Calculated properties

amorphous SiO2 with a surface OH density of 4.1 nm⁻², reaction (O)2SiHCl* + H2O → (O)2SiH(OH)* + HCl (co-reactant's ligand exchange; following O-H* + SiHCl3 → O-SiHCl2* + HCl and then O-H* + O-SiHCl2* → (O)2SiHCl* + HCl; the grafted Si is bonded to two O of the surface), 1.45 nm² cell; transition-state theory on HSE06-D3(BJ)//r2SCAN+rVV10 (remark: r2SCAN+rVV10 missed its lab check on barriers; one patch of a glass that a learned potential made; the saddle may be that of another motion); log10 of the rate constant (s⁻¹) for reaction from the adsorbed state at 300 °C 2.9; log10 of the rate constant (s⁻¹) for reaction from the adsorbed state at 400 °C 4.0
otherwise clean InSb(110), reaction CH3* + H* → CH4(g) (recombinative desorption) at two bonded surface atoms (In-CH3 and Sb-H), 1.80 nm² cell; transition-state theory on HSE06-D3(BJ)//r2SCAN+rVV10 (remark: r2SCAN+rVV10 missed its lab check on barriers); log10 of the rate constant in s⁻¹ at 300 °C 0.6; log10 of the rate constant in s⁻¹ at 400 °C 2.4; log10 of the rate constant in s⁻¹ at 500 °C 3.8
hydrogen-passivated Si(100)-2×1 surface with one hydrogen atom on each dimer atom, etch step (*Si)2(*SiH)SiF + HF(g) + H2O(g) → (*Si)(*SiH)SiF2 + *SiH + H2O(g) (HF breaking the Si-Si back bond, with H2O as the proton's relay; doped with P; P in place of a subsurface Si, two bonds from the site), 1.18 nm² cell; transition-state theory on RPBE//r2SCAN+rVV10 (remark: r2SCAN+rVV10 missed its lab check on barriers; a state is metallic, and so sensitive to the k-mesh; for very heavy doping, and the dopant's effect is uncertain by about 0.1 eV); log10 of the rate constant in s⁻¹ for reaction from the adsorbed state at 25 °C -8.7
(0001)-oriented beta-Si3N4 with surface concentrations of 6.0 NH2/nm2 and 6.0 NH/nm2, reaction Al-N-H* + SiH2Cl2 → Al-N-SiH2Cl* + HCl (next cycle's ligand exchange; following N-H* + AlMe3 → N-AlMe2* + CH4 and then N-AlMe2* + NH3 → N-AlMe(NH2)* + CH4 and then N-AlMe(NH2)* + NH3 → N-Al(NH2)2* + CH4; the grafted Al is bonded to one N and two NH2 of the surface), 1.50 nm² cell; transition-state theory on RPBE//r2SCAN+rVV10 (remark: r2SCAN+rVV10 missed its lab check on barriers; the products lie above the transition state); log10 of the rate constant (s⁻¹) for reaction from the adsorbed state at 100 °C 6.6; log10 of the rate constant (s⁻¹) for reaction from the adsorbed state at 200 °C 7.8; log10 of the rate constant (s⁻¹) for reaction from the adsorbed state at 300 °C 8.5; log10 of the rate constant (s⁻¹) for reaction from the adsorbed state at 400 °C 9.0
slab of Ge(110) whose top-layer atoms are each capped with one H, etch step (*Ge)GeF3 → *GeF + GeF2(g) (GeF2 leaving; once the site has reacted with 2 HF), 1.36 nm² cell; transition-state theory on RPBE//r2SCAN+rVV10 (remark: r2SCAN+rVV10 missed its lab check on barriers); log10(k/s⁻¹) for barrier crossing at 25 °C 6.6; log10(k/s⁻¹) for barrier crossing at 250 °C 9.5; log10(k/s⁻¹) for barrier crossing at 600 °C 11.1
clean InN (10-10) facet, reaction AlCl3(g) → AlCl2* + Cl* (dissociative adsorption; AlCl2 goes to the N atom and Cl to the In atom) at two bonded surface atoms (bare In and bare N), 1.61 nm² cell; transition-state theory on rev-vdW-DF2//r2SCAN+rVV10 (remark: r2SCAN+rVV10 missed its lab check on barriers; the saddle may be that of another motion); log10 of the rate constant in s⁻¹ from the adsorbed state at 400 °C 9.1; log10 of the rate constant in s⁻¹ from the adsorbed state at 550 °C 9.8; log10 of the rate constant in s⁻¹ from the adsorbed state at 700 °C 10.2
amorphous Al2O3 with 7.2 F/nm², ligand transfer F* + Ga(NMe2)3 → NMe2* + GaF(NMe2)2, which hands NMe2 to a top Al atom (originally bonded to 2 O and 2 F), 1.11 nm² cell; transition-state theory on HSE06-D3(BJ)//r2SCAN+rVV10 (remark: r2SCAN+rVV10 missed its lab check on barriers; a higher saddle may lie on the way; one patch of a glass that a learned potential made; the products lie above the transition state; the surface is metastable, as it has a lower form); log10 of the rate constant (s⁻¹) from the adsorbed state at 150 °C -3.1; log10 of the rate constant (s⁻¹) from the adsorbed state at 250 °C -0.4; log10 of the rate constant (s⁻¹) from the adsorbed state at 350 °C 1.5
hydroxylated monoclinic-phase HfO2 (-111), OH site density 2.3 per nm² terminal plus 2.3 per nm² bridging, reaction Cr(CO)6 → Cr(CO)5* + CO (neutral ligand's displacement), 1.31 nm² cell; transition-state theory on HSE06-D3(BJ)//r2SCAN+rVV10 (remark: not checked against measurements; a more strongly bound state lies off this path; the barrier may be largely the molecule's release from another site); log10 of the rate constant in s⁻¹ from the adsorbed state at 100 °C -6.9; log10 of the rate constant in s⁻¹ from the adsorbed state at 200 °C -2.5; log10 of the rate constant in s⁻¹ from the adsorbed state at 300 °C 0.4; log10 of the rate constant in s⁻¹ from the adsorbed state at 400 °C 2.4